First-principles data

Compound; Case; Theory; Remark; Result
amorphous Si3N4 with 4.3 NH2 and 4.3 NH per nm²; reaction NH2* + H2O2 → OOH* + NH3 (surface group's replacement), 1.16 nm² cell; HSE06-D3(BJ)//r2SCAN+rVV10; "its edge-sharing tetrahedra may be unusually reactive; one patch of a glass that a learned potential made"; "calculated electronic gap of the thin slab model with its surface states following the reaction and release of any volatile product 4.61 eV; highest occupied level of the slab relative to the vacuum level after the reaction and removal of any gaseous product -5.54 eV; vacuum-referenced LUMO level of the slab after the step and desorption of any gaseous product -0.94 eV"
Si(110), with one H on each top Si atom; "etch step (*Si)(*SiH)SiF2 + F2(g) → (*Si)SiF3 + *SiHF (F2 breaking the Si-Si chain bond; once the site has reacted with 1 HF), 1.25 nm² cell"; r2SCAN+rVV10; its k-points omit Γ, so the gap may be too wide; calculated initial thin-slab band gap including surface states 2.05 eV
α-cristobalite SiO2(101) with a single-silanol density of 4.9 nm⁻²; "reaction O-GaMe2* + N2O → O-GaMe(OMe)* + N2 (oxidant's insertion; following O-H* + GaMe3 → O-GaMe2* + CH4; the grafted Ga is bonded to one O and one OH of the surface), 1.63 nm² cell"; HSE06-D3(BJ)//r2SCAN+rVV10; -; "calculated band gap of the thin slab before the reaction step (surface states included) 6.05 eV; vacuum-referenced highest occupied level of the unreacted slab -7.37 eV; E_LUMO − E_vac of the slab before reaction -1.32 eV; calculated E_LUMO − E_HOMO of the thin slab in the TS configuration (surface states counted) 3.26 eV; calculated electronic gap of the thin slab model with its surface states following the reaction and release of any volatile product 6.34 eV; highest occupied level of the slab relative to the vacuum level after the reaction and removal of any gaseous product -7.56 eV"
amorphous Si2N2O with 1.7 NH2, 3.4 OH and 3.4 NH per nm²; reaction NH2* + H2O → OH* + NH3 (surface group's replacement), 1.18 nm² cell; HSE06-D3(BJ)//r2SCAN+rVV10; "its edge-sharing tetrahedra may be unusually reactive; one patch of a glass that a learned potential made"; "calculated electronic gap of the thin slab model with its surface states following the reaction and release of any volatile product 5.11 eV; highest occupied level of the slab relative to the vacuum level after the reaction and removal of any gaseous product -6.44 eV; vacuum-referenced LUMO level of the slab after the step and desorption of any gaseous product -1.33 eV"
OH/H-terminated AlN(10-10) (one OH per surface Al, one H per surface N); etch step *NH + HCl(g) → Cl (held as an anion, near the surface but with no covalent bond to it) + *NH-H (HCl splitting its H-Cl bond), 0.93 nm² cell; HSE06-D3(BJ)//r2SCAN+rVV10; the surface is metastable, as it has a lower form; "calculated initial thin-slab band gap including surface states 5.85 eV; vacuum-aligned HOMO level of the starting slab -7.55 eV; vacuum-aligned LUMO level of the starting slab -1.69 eV"
pristine (1-102) facet of α-Al2O3; "etch step *Al + *OH + HCl(g) → *Al-Cl + H2O(g) (HCl turning OH into H2O; once the site has reacted with 1 HCl), 1.22 nm² cell"; HSE06-D3(BJ)//r2SCAN+rVV10; -; "calculated initial thin-slab band gap including surface states 5.71 eV; vacuum-aligned HOMO level of the starting slab -7.78 eV; vacuum-aligned LUMO level of the starting slab -2.07 eV; calculated gap between the highest occupied and lowest unoccupied levels of the thin slab, surface states included, after the step and loss of any gaseous product 5.14 eV; highest occupied energy level of the slab relative to vacuum after the reaction step and removal of any gaseous product -7.58 eV; vacuum-referenced energy of the slab's lowest unoccupied state after reaction and desorption of any volatile product -2.45 eV"
slab of Ge(110) whose top-layer atoms are each capped with one H; etch step (*Ge)(*GeH)2GeCl + H2O(g) → (*Ge)(*GeH)GeCl(OH) + *GeH2 (H2O breaking the Ge-Ge chain bond), 1.36 nm² cell; HSE06-D3(BJ)//r2SCAN+rVV10; its k-points omit Γ, so the gap may be too wide; "calculated initial thin-slab band gap including surface states 2.47 eV; vacuum-aligned HOMO level of the starting slab -5.37 eV; vacuum-aligned LUMO level of the starting slab -2.90 eV; calculated thin-slab energy gap at the reaction saddle point, taking surface states into account 2.17 eV; calculated E_gap (thin slab, incl. surface states, products adsorbed) 2.36 eV"
Si0.5Ge0.5(100)-2×1 with one F saturating the dangling bond of each dimer atom; etch step (*Ge)(*Si)(*SiF)GeF + H(g) → (*Ge)(*SiF)GeHF + *Si• (H• breaking the Ge-Si back bond, from the Ge side), at a site with one Ge that starts bonded to F at 1.75, Si at 2.40, Si at 2.47 and Ge at 2.44 Å, whose 2.40 Å bond breaks, 1.22 nm² cell; r2SCAN+rVV10; "its k-points omit Γ, so the gap may be too wide; one random arrangement of the alloy"; "calculated initial thin-slab band gap including surface states 1.41 eV; calculated E_gap (thin slab, incl. surface states, products adsorbed) 0.73 eV"
hydroxylated monoclinic ZrO2(-111), with 2.3 terminal OH, 2.3 bridging OH and 2.3 H2O per nm²; etch step *Zr + *OH + HF(g) + HF(g) → *Zr-F + HF(g) + H2O(g) (HF turning OH into H2O, with a second HF as the proton's relay), 1.33 nm² cell; HSE06-D3(BJ)//r2SCAN+rVV10; -; "calculated initial thin-slab band gap including surface states 5.58 eV; vacuum-aligned HOMO level of the starting slab -7.37 eV; vacuum-aligned LUMO level of the starting slab -1.79 eV; calculated gap between the highest occupied and lowest unoccupied levels of the thin slab, surface states included, after the step and loss of any gaseous product 5.57 eV; highest occupied energy level of the slab relative to vacuum after the reaction step and removal of any gaseous product -7.50 eV; vacuum-referenced energy of the slab's lowest unoccupied state after reaction and desorption of any volatile product -1.93 eV"
hydroxylated monoclinic HfO2(-111), with 2.3 terminal OH and 2.3 bridging OH per nm²; reaction O-H* + InCp → O-In* + CpH (first ligand exchange), 1.31 nm² cell; HSE06-D3(BJ)//r2SCAN+rVV10; -; "calculated band gap of the thin slab before the reaction step (surface states included) 5.93 eV; vacuum-referenced highest occupied level of the unreacted slab -7.75 eV; E_LUMO − E_vac of the slab before reaction -1.82 eV"